Computed values

Calculations on CrTlCs₂F₆ (Fm-3m, #225) with r²SCAN+U yield an average Bader volume per Cs atom of 34.4 Å^3, an average Bader volume per Tl atom of 26.3 Å^3, an average Bader volume per Cr atom of 7.5 Å^3 and an average Bader volume per F atom of 15.1 Å^3.